| Formula | Symmetry | System | Method | Remark | Result |
|---|---|---|---|---|---|
| Co2Sb3 | R-3c | (10-11) surface, 7.9 Å film | DFT-PBEsol | - | D(E) averaged from about 0.2 eV below to about 0.2 eV above E_F 0.917 states/eV per atom |
| (110)-oriented orthorhombic PdGe surface | - | 7.6 Å film | r2SCAN+SOC | doubtful | D(E) averaged from about 0.2 eV below to about 0.2 eV above E_F 0.413 states/eV per atom |
| Pd2YSi2 | - | (100) thin film, about 8 Å thick, with Pt for the outermost Pd | DFT-PBEsol | - | D(E) averaged from about 0.2 eV below to about 0.2 eV above E_F 0.497 states/eV per atom |
| La3Rh2NiSn3 | P-62m | (10-10) surface, 19.4 Å film | DFT-HSE06 | - | D(E) averaged from about 0.2 eV below to about 0.2 eV above E_F 0.423 states/eV per atom |
| (101)-oriented Mg2Ba3 surface | P4/mmm | 16.8 Å film | DFT-r2SCAN | - | D(E) averaged from about 0.2 eV below to about 0.2 eV above E_F 1.150 states/eV per atom |
| Sn3NbS8 | P2/m | freestanding sheet, 2 layers | rVV10 | doubtful: the cells may differ in a second way, such as a distortion that only some of them made, so their differences needn't come from the stated change | D(E) averaged from about 0.2 eV below to about 0.2 eV above E_F 0.188 states/eV per atom |
| NiSc | - | (110) thin film, about 9 Å thick | vdW-DF-C09 | - | D(E) averaged from about 0.2 eV below to about 0.2 eV above E_F 0.638 states/eV per atom |
| (110)-oriented CeSi2 surface | I41/amd | 8.6 Å film | DFT-r2SCAN | doubtful: the average over energy may be far from the value at the Fermi level itself, and can even change the other way | D(E) averaged from about 0.2 eV below to about 0.2 eV above E_F 1.676 states/eV per atom |
| AgAuSc | P4/mmm | - | r2SCAN+SOC | - | D(E) averaged from about 0.2 eV below to about 0.2 eV above E_F 0.327 states/eV per atom |
| (10-11)-oriented In2Au5Sb2 surface | P-3m1 | 13.7 Å film | DFT-PBEsol | - | D(E) averaged from about 0.2 eV below to about 0.2 eV above E_F 0.411 states/eV per atom |
| Y2SiS | I41/amd | (110) surface, 9.9 Å film | MS-PBEl | - | D(E) averaged from about 0.2 eV below to about 0.2 eV above E_F 0.425 states/eV per atom |
| IrSc6As2 | P-62m | - | r2SCAN+D3(BJ)-ATM+SOC | - | D(E) averaged from about 0.2 eV below to about 0.2 eV above E_F 1.157 states/eV per atom |
| AlRhFeHf | F-43m | - | PBEsol+SOC | - | D(E) averaged from about 0.2 eV below to about 0.2 eV above E_F 0.107 states/eV per atom |
| Sc2HfIn | P4/mmm | (110) surface, 6.9 Å film | DFT-PBEsol | - | D(E) averaged from about 0.2 eV below to about 0.2 eV above E_F 1.270 states/eV per atom |
| YbCeSe3 | Cmcm | - | MS0 | - | D(E) averaged from about 0.2 eV below to about 0.2 eV above E_F 1.754 states/eV per atom |
| (001)-oriented Rh2Mo surface | Pnma | 16.4 Å film | DFT-HSE06 | - | D(E) averaged from about 0.2 eV below to about 0.2 eV above E_F 0.476 states/eV per atom |
| (010)-oriented Sn3Pt2MgSr2 surface | Cm | 4.4 Å film | vdW-DF3-opt1 | - | D(E) averaged from about 0.2 eV below to about 0.2 eV above E_F 0.603 states/eV per atom |
| (110)-oriented Pt3Fe2Mo surface | P4/mmm | 3.8 Å film | PBEsol+SOC | doubtful | D(E) averaged from about 0.2 eV below to about 0.2 eV above E_F 1.083 states/eV per atom |
| (110)-oriented Ru3Nb5 surface | P4/mmm | 6.7 Å film | WC | - | D(E) averaged from about 0.2 eV below to about 0.2 eV above E_F 1.035 states/eV per atom |
| (10-11)-oriented In2Ni3 surface | P63/mmc | 8.5 Å film | DFT-r2SCAN | - | D(E) averaged from about 0.2 eV below to about 0.2 eV above E_F 0.581 states/eV per atom |
| (10-11)-oriented Rh4FeSi2 surface | R-3m | 3.5 Å film | DFT-HSE06 | - | D(E) averaged from about 0.2 eV below to about 0.2 eV above E_F 0.362 states/eV per atom; highest spin magnetic moment among all atomic sites 3.553 Bohr magnetons |
| (110)-oriented CuNiYMg surface | F-43m | 9.2 Å film | DFT-HSE06 | doubtful: the k-mesh, or the interpolation on it, may be too coarse | D(E) averaged from about 0.2 eV below to about 0.2 eV above E_F 0.559 states/eV per atom |
| FeCuSb | - | (100) thin film, about 8 Å thick, with Au for the outermost Cu | rVV10 | - | D(E) averaged from about 0.2 eV below to about 0.2 eV above E_F 0.686 states/eV per atom; spin polarization near E_F -34.31 %; highest spin magnetic moment among all atomic sites 2.402 Bohr magnetons |
| (10-10)-oriented Hf2ScN3 surface | P-3m1 | 11.0 Å film | SOGGA | - | D(E) averaged from about 0.2 eV below to about 0.2 eV above E_F 0.290 states/eV per atom |
| (11-20)-oriented Co2RuLa surface | R3m | 6.2 Å film | DFT-r2SCAN | - | D(E) averaged from about 0.2 eV below to about 0.2 eV above E_F 0.653 states/eV per atom; spin polarization near E_F -21.13 %; highest spin magnetic moment among all atomic sites 2.074 Bohr magnetons |
| (10-11)-oriented Sn4NiPd2 surface | R-3m | 10.8 Å film | DFT-r2SCAN | - | D(E) averaged from about 0.2 eV below to about 0.2 eV above E_F 0.464 states/eV per atom |
| MoIr | P4/mmm | - | DFT (LDA) | - | D(E) averaged from about 0.2 eV below to about 0.2 eV above E_F 0.536 states/eV per atom; mean Fermi velocity ⟨v_F⟩ 7.153 10⁵ m/s |
| (10-10)-oriented Mg2Si surface | P-62m | 6.1 Å film | mTASK | doubtful | D(E) averaged from about 0.2 eV below to about 0.2 eV above E_F 0.432 states/eV per atom |
| Sr2BiF2 | I4/mmm | (101) surface, 15.5 Å film | DFT-PBEsol | - | D(E) averaged from about 0.2 eV below to about 0.2 eV above E_F 0.105 states/eV per atom |
| (110)-oriented PtMoTi3 surface | Cmcm | 8.5 Å film | DFT-HSE06 | - | D(E) averaged from about 0.2 eV below to about 0.2 eV above E_F 0.557 states/eV per atom |
| (100)-oriented FeCa4O5 surface | I4/m | 14.7 Å film | DFT-PBEsol | - | D(E) averaged from about 0.2 eV below to about 0.2 eV above E_F 0.349 states/eV per atom; spin polarization near E_F -99.99 %; highest spin magnetic moment among all atomic sites 3.412 Bohr magnetons |
| (110)-oriented ZnPdZrMg surface | F-43m | 13.7 Å film | DFT-r2SCAN | - | D(E) averaged from about 0.2 eV below to about 0.2 eV above E_F 0.553 states/eV per atom |